DFT results

Si3N4 on the polar planes of GaN, Ga atom (bonded to 3 N at 1.87 to 1.88 Å and 1 H at 1.93 Å; bonded to the added H; 3.3 Å into the GaN from the interface at the N face (000-1) of GaN) at interstitial H (charge +1; 5.2 Å into the GaN from the interface at the N face (000-1) of GaN) in a stack; HSE06 ΔSCF (remark: atoms' shifts narrowly missed their lab check; one small model of the interface); Ga 2p XPS peak shift towards higher binding energy from the mean peak position inside defect-free GaN: 1.43 eV
adsorbed Pt monomer at a type-B step (triangular microfacet) on Os(0001); transition-state theory on RPBE with r2SCAN+rVV10's prefactor (remark: the same calculation in r2SCAN+rVV10 missed its lab check on barriers); hop frequency per pathway for crossing the descending step at 25 °C: 9.5e+06 s⁻¹; hop frequency per pathway for crossing the descending step at 100 °C: 9.8e+07 s⁻¹; hop frequency per pathway for crossing the descending step at 250 °C: 1.4e+09 s⁻¹; hop frequency per pathway for crossing the descending step at 400 °C: 6.2e+09 s⁻¹
Ta–O bond cleavage in TaO(OH)2-OTaO(OH)2 (a cluster model of Ta2O5) by HF2⁻ in aqueous solution, explicit solvation by 2 extra H2O, etchant conc. 1 M, alternate mechanism to the lowest found, via initial addition of the new ligand to the metal; LC-ωPBE-D3(BJ)/SMD//B3LYP-D4 (remark: this method missed its lab check; the vibrations don't confirm a saddle; the metal has fewer neighbors than in many solids, so may react far more easily than its film; the metal may hold too few waters; ωB97M-V's barriers on metals are below measured ones; forms with a further bridge, which can be much lower, were left out); maximum Gibbs energy rise from the reactants or any minimum to a later transition state at 25 °C: 67.4 kJ mol⁻¹
gas-phase dissociative ionization e⁻ + MnCp(CO)(CNMe) → Mn(CO)(CNMe)⁺ + Cp + 2 e⁻, CNMe: methyl isocyanide; B2GP-PLYP-D3(BJ)//ωB97X-D3(BJ) (remark: not checked against measurements; a ground state's spin is unsure; spin-contaminated); thermochemical threshold Eth(0 K): 8.85 eV